Formula  Method  Shortest C–Ru bond length between adsorbate and surface [angstrom]  Shortest O–Ru bond length between adsorbate and surface [angstrom]  Intramolecular C–C bond length of the adsorbed species [angstrom]  Internal C-H bond length of the adsorbate [angstrom]  Internal C-O bond length of the adsorbate [angstrom]
CCHCO adsorbed on the Ru (10-15) facet  rev-vdW-DF2  2.01  2.18  1.44  1.10  1.34